Calculated properties

covellite copper(II) sulphide (P6$_{3}$/mmc), (0001) facet, 13.5 Å thick / DFT (PBE) / near-Fermi-level density of states (DOS, window half-width ≈ 0.2 eV) 0.223 states/eV per atom
V2Mn (P-3m1) / DFT (LDA) / near-Fermi-level density of states (DOS, window half-width ≈ 0.2 eV) 0.751 states/eV per atom / mean carrier speed at the Fermi energy 4.081 10⁵ m/s
RuCo (P2/m), (001) facet, 12.7 Å thick / DFT (PBE) / near-Fermi-level density of states (DOS, window half-width ≈ 0.2 eV) 1.472 states/eV per atom / spin polarization ratio near the Fermi energy -7.84 % / largest local magnetic moment (spin contribution) 1.529 Bohr magnetons
γ-Nb$_{4}$N$_{3}$ (I4/mmm), (100) facet, 4.4 Å thick / DFT (PBEsol) / near-Fermi-level density of states (DOS, window half-width ≈ 0.2 eV) 0.554 states/eV per atom
IrPt, (010)-cut slab, film thickness ~8 Å / DFT (PBEsol) / near-Fermi-level density of states (DOS, window half-width ≈ 0.2 eV) 1.358 states/eV per atom
rock-salt titanium(III) nitride (Fm$\bar{3}$m), (110) facet, 6.0 Å thick / DFT (LDA) / near-Fermi-level density of states (DOS, window half-width ≈ 0.2 eV) 0.506 states/eV per atom
TiMo$_{4}$ (Fmmm) / DFT (PBE) / near-Fermi-level density of states (DOS, window half-width ≈ 0.2 eV) 0.825 states/eV per atom
ReSi (P213), (001) surface, 9.5 Å film / DFT (PBE) / near-Fermi-level density of states (DOS, window half-width ≈ 0.2 eV) 0.582 states/eV per atom
LaCo2Ge (R-3m), (11-20) surface, 8.1 Å film / DFT (PBE) / near-Fermi-level density of states (DOS, window half-width ≈ 0.2 eV) 1.041 states/eV per atom
δ-Al$_{3}$Ni$_{2}$, (0001) facet, 9.8 Å thick / WC / near-Fermi-level density of states (DOS, window half-width ≈ 0.2 eV) 0.248 states/eV per atom
alpha-elemental iron, (110) facet, 6.0 Å thick / PW91 / near-Fermi-level density of states (DOS, window half-width ≈ 0.2 eV) 1.150 states/eV per atom / spin polarization ratio near the Fermi energy -26.83 % / largest local magnetic moment (spin contribution) 2.543 Bohr magnetons
ordered Hf$_{0.5}$Zr$_{0.5}$C (R$\bar{3}$m), (11$\bar{2}$0) facet, 6.6 Å thick / DFT (PBEsol) / near-Fermi-level density of states (DOS, window half-width ≈ 0.2 eV) 0.254 states/eV per atom
Ni$_{2}$Ge (dinickel germanide) (P6$_{3}$/mmc), (10$\bar{1}$0) facet, 3.4 Å thick / DFT (PBEsol) (remark: doubtful) / near-Fermi-level density of states (DOS, window half-width ≈ 0.2 eV) 0.605 states/eV per atom
TiCrN$_{2}$ (P4/mmm), (110) facet, 4.2 Å thick / DFT (PBEsol) / near-Fermi-level density of states (DOS, window half-width ≈ 0.2 eV) 0.518 states/eV per atom / spin polarization ratio near the Fermi energy 18.48 % / largest local magnetic moment (spin contribution) 1.638 Bohr magnetons
VNbN$_{2}$ (P3m1), (11$\bar{2}$0) facet, 9.3 Å thick / DFT (PBE) / near-Fermi-level density of states (DOS, window half-width ≈ 0.2 eV) 0.756 states/eV per atom
Fe$_{5}$CoNi$_{2}$ (Cmm2), (010) facet, 5.8 Å thick / DFT (PBEsol) / near-Fermi-level density of states (DOS, window half-width ≈ 0.2 eV) 1.010 states/eV per atom / spin polarization ratio near the Fermi energy -56.42 % / largest local magnetic moment (spin contribution) 2.891 Bohr magnetons
TiGaSb (Fdd2) / DFT (PBEsol) / near-Fermi-level density of states (DOS, window half-width ≈ 0.2 eV) 0.385 states/eV per atom
PtPdSi (I$\bar{4}$m2) / DFT (LDA) / near-Fermi-level density of states (DOS, window half-width ≈ 0.2 eV) 0.431 states/eV per atom / mean carrier speed at the Fermi energy 6.754 10⁵ m/s
PdSe2 (Pa-3), (001) surface, 9.5 Å film / DFT (PBEsol) (remark: doubtful) / near-Fermi-level density of states (DOS, window half-width ≈ 0.2 eV) 0.442 states/eV per atom
Hf2TiC3 (Immm), (001) surface, 14.3 Å film / DFT (PBE) / near-Fermi-level density of states (DOS, window half-width ≈ 0.2 eV) 0.268 states/eV per atom
PdSn (Pnma) / SCAN / near-Fermi-level density of states (DOS, window half-width ≈ 0.2 eV) 0.221 states/eV per atom
GeSi2C2Sn (Cm), (010) surface, 5.2 Å film / DFT (PBEsol) / near-Fermi-level density of states (DOS, window half-width ≈ 0.2 eV) 0.414 states/eV per atom
AgCu2Sn (Pmn21), (100) surface, 6.7 Å film / revPBE / near-Fermi-level density of states (DOS, window half-width ≈ 0.2 eV) 0.369 states/eV per atom
LaB12 (Fm-3m), (001) surface, 3.8 Å film / DFT (r2SCAN) / near-Fermi-level density of states (DOS, window half-width ≈ 0.2 eV) 0.173 states/eV per atom